Simulation summary

bare W(100), one impact of a neutral 8 eV He atom, incident along the normal, on a line that passes 0.53 Å from W at the top and 1.73 Å from W 1.5 Å below the top, slab at 0 K, at the moment of the greatest force on the projectile by r²SCAN molecular dynamics (remark: one trajectory, not a mean) => projectile force F_proj 31.4 eV/Å, distance r from the incident particle to the nearest W atom 1.26 Å, depth of the impinging particle referenced to the topmost atom of the host (positive downwards) -1.12 Å, projectile KE 1.13 eV
pristine platinum (111) surface, one impact of a neutral 14.3 eV Xe atom, incidence angle 45° from the surface normal, impact parameters 0.94 and 1.90 Å to two top-layer Pt atoms, slab at 0 K, at peak force on the projectile by r²SCAN molecular dynamics (remark: one trajectory, not a mean) => projectile force F_proj 17.3 eV/Å, distance r from the incident particle to the nearest Pt atom 2.06 Å, depth of the impinging particle referenced to the topmost atom of the host (positive downwards) -1.58 Å, projectile KE 6.70 eV